| Compound | Space group | Case | Method | Remark | Result |
|---|---|---|---|---|---|
| BAl3P3As | Pm | - | DD-RSH-CAM | - | computed band gap 1.45 eV |
| Pb2HgSnSe4 | P2/m | - | GGA-PBEsol | - | incompressibility 57 GPa |
| pseudobrookite-type Al2TiO5 | - | -2.4% uniaxial strain along [010] | DFT-LDA | - | computed direct band gap 3.190 eV |
| Au3Cu | I4/mmm | +2.4% biaxial strain in the (100) plane, other dimensions held | EAM (force field) | - | elastic strain energy 20.55 meV per atom; mean in-plane stress (negative in compression) 7.827 GPa |
| MgHgGe2As3P | P1 | - | MGGAC | - | hole conductivity effective mass (directional harmonic mean) 0.259 m_0 |
| Fr2NbOF5 | I4mm | -1.5% uniaxial strain along [100] | GGA-PBEsol | - | computed direct band gap 4.559 eV |
| ZnIn3AsS4 | P1 | - | r2SCAN meta-GGA | without LO-TO splitting | highest phonon wavenumber at q = 0 (without LO–TO splitting) 321 1/cm |
| Ba4Cd4SiGe3 | I4mm | - | r²SCAN+SOC | - | cell volume per atom 28.9 Å³ per atom |